- Ba4Au3Al (Pmm2), neutral Ba vacancy (site 4 of 4), 32-atom cell: r2SCAN meta-GGA mean radial shift ⟨Δr⟩ of the defect's first neighbours (negative if inward) 0.098 Å, greatest distance moved by any host atom 0.293 Å
- Ag₂CoSc₃ (Cmmm), neutral Sc vacancy (V_Sc) (14-fold site), supercell of 36 atoms: r2SCAN meta-GGA mean radial shift ⟨Δr⟩ of the defect's first neighbours (negative if inward) -0.217 Å, greatest distance moved by any host atom 2.706 Å
- GaK (Pnma), neutral Ga vacancy (V_Ga), supercell of 32 atoms: r2SCAN meta-GGA mean radial shift ⟨Δr⟩ of the defect's first neighbours (negative if inward) -1.002 Å, greatest distance moved by any host atom 1.003 Å
- RhIrNb₂ (P4/mmm), neutral antisite Rh on the Ir sublattice (Rh_Ir), supercell of 32 atoms: r2SCAN meta-GGA mean radial shift ⟨Δr⟩ of the defect's first neighbours (negative if inward) 0.005 Å, greatest distance moved by any host atom 0.039 Å
- Ga₂In₄AsSb₅ (P3m1), neutral antisite Sb on the In sublattice (Sb_In) (site 1 of 4), supercell of 36 atoms: r2SCAN meta-GGA mean radial shift ⟨Δr⟩ of the defect's first neighbours (negative if inward) 0.133 Å, greatest distance moved by any host atom 0.237 Å